tetragonal Ti2TaSn (space group P42/mmc), neutral Ti vacancy defect, 32-atom cell
functional: DFT-PBEsol
electronic DOS in a window of about ±0.4 eV centered on the Fermi energy: 1.304 states/eV per atom

In2CuMnS4 (space group I-42m)
functional: r2SCAN+rVV10
electronic DOS in a window of about ±0.4 eV centered on the Fermi energy: 0.343 states/eV per atom
spin polarization near the Fermi level: -45.25 %
largest on-site spin moment: 4.165 μB

tetragonal Fe6Ga2N (space group P4/mmm)
functional: r2SCAN+rVV10
electronic DOS in a window of about ±0.4 eV centered on the Fermi energy: 0.568 states/eV per atom
spin polarization near the Fermi level: -48.64 %
largest on-site spin moment: 2.756 μB

orthorhombic Fe5Pt2Ni (space group Pbam)
functional: PBEsol+DMFT
largest persistent d-electron local moment in the paramagnet: 2.416 μB
largest equal-time local magnetic moment of any d shell: 2.709 μB

tetragonal ZrTi2PdO (space group I4/mcm), substitutional Cl on the O site, 1 in 6
functional: DFT-r2SCAN
remark: doubtful
energy of substitution: 5.68 eV

delafossite LaCuO2, substitutional Ge on the Cu site, 1 in 8
functional: DFT-PBEsol
total spin moment per cell: 1 μB
largest on-site spin moment: 0.103 μB

tetragonal Sr3Mn2O7 (space group I4/mmm), neutral Sr vacancy defect (12-fold site), 48-atom cell, from the pure elements
functional: r2SCAN+rVV10
remark: not the ground state; doubtful: it includes the strain energy of another functional's geometry
formation energy: 10.20 eV

cubic MgLa4Ru (space group F-43m)
functional: DFT-HSE06
calculated energy separation between the highest filled and lowest empty states: 0.000 eV